DFT results

compound; space group; case; theory; remark; result
MgO (magnesia); Fm3̄m, No. 225; (Hᵢ–V_Mg) defect complex, charge +1, spin 1, about Cs symmetry, nucleus: H with 1 O at 0.98 Å, part of the defect, 3.14 Å from the atom with the most spin; DFT-HSE06; HSE06, which gave the structure, may spread the hole too far; "principal ¹H hyperfine value (smallest in size) -1.17 MHz; principal ¹H hyperfine value (middle in size) -2.30 MHz; principal ¹H hyperfine value (largest in size) 4.13 MHz"
HfN (hafnium mononitride); Fm3̄m, No. 225; O hopping between interstitial positions, exposed to O₂ at 1 bar, extrapolated from infinite dilution, ignoring compound formation; r²SCAN + harmonic transition-state theory; "not checked against measurements; beyond the dilute limit, so only a formal value"; "log10 of the permeability in atoms/(m s) (100 °C) -4.2; log10 of the permeability in atoms/(m s) (400 °C) 5.7; log10 of the permeability in atoms/(m s) (800 °C) 10.4"
formation of Ru(CH₃CH(CH₂)CH₃)Cl₃* and Al(CH₃CH(CH₂)CH₃)2Cl* from RuCl₃* and Al(CH₃CH(CH₂)CH₃)3Cl* on the Al-terminated (100) facet of RuAl; -; -; optB88-vdW//rev-vdW-DF2; "the same calculation in rev-vdW-DF2 missed its lab check; a bond is so stretched that an adsorbate may be little more than its pieces; the barrier may be far too high, as the path may not begin at the reactant's lowest pose; only an estimate, as no saddle converged"; activation barrier from the separately adsorbed reactants 0.91 eV
MoP (molybdenum phosphide); P6̄m2, No. 187; free-standing 0.8 nm thick (0001) film, conduction along [112̄0] at 300 K, ordered array of 5.5 fluorine adatoms per nm² on the upper face of 5 atomic layers ending in molybdenum on both sides; RPBE on rescaled r²SCAN geometries; not checked against measurements; "ballistic conductance per width (Fermi level shifted by -0.2 eV) 8.12 G₀/nm; ballistic conductance per width (Fermi level shifted by -0.1 eV) 7.37 G₀/nm; ballistic conductance per width (Fermi level shifted by +0.1 eV) 5.30 G₀/nm; ballistic conductance per width (Fermi level shifted by +0.2 eV) 5.09 G₀/nm"
a-InGaZnO (In:Ga:Zn = 4:1:1); -; "O atom (neighbours In at 2.03 Å (which has 4 O), In at 2.14 Å (4 O), In at 2.17 Å (6 O); 2.0 Å from the defect) at an O vacancy (charge +2; the missing O was bonded to 4 In; nearest metals In at 2.2 Å, In at 2.2 Å, In at 2.7 Å, In at 3.4 Å and In at 3.7 Å), broadening of 1 eV, energy axis shifted so the ZnO peak matches experiment"; r²SCAN with half a core hole; "not checked against measurements; a learned potential made the glass; includes a lasting rearrangement of the glass"; "peak cross-section of the O K-edge absorption (1st of 2 peaks) 1.28 Mb; peak cross-section of the O K-edge absorption (2nd of 2 peaks) 0.74 Mb"
amorphous Al2O3 with 7.2 OH per nm²; -; "reaction Mo(C6H6)2 → Mo(C6H6)* + C6H6 at a full inhibitor layer of acetylacetone (enol) (bound by Hacac + OH* → C5H7O2* + H2O; 3.6 per nm²), less one molecule per cell,, 1.11 nm² cell"; optB88-vdW//r²SCAN+rVV10; "not checked against measurements; a structure isn't fully relaxed; one patch of a glass that a learned potential made; the slab has a lower form"; reaction energy (from the separated reactants to the separated products) 1.69 eV
single Ag atom adsorbed on a suspended 2H-MoS₂ monolayer; -; -; DFT-HSE06; not checked against measurements; binding energy of the free neutral atom to the sheet (positive if bound) 0.36 eV
solid Cu(C7H10F6NO2)2 (C7H10F6NO2 has SMILES COCCNCC([O-])(C(F)(F)F)C(F)(F)F); -; crystalline molecular solid, P1̄ symmetry, primitive-cell Z = 3; r²SCAN+rVV10//rev-vdW-DF2; the same calculation in rev-vdW-DF2 missed its lab check on differences between like compounds; "static sublimation energy (no vibrations) 178.9 kJ/mol; sublimation enthalpy at 298 K 173.5 kJ/mol"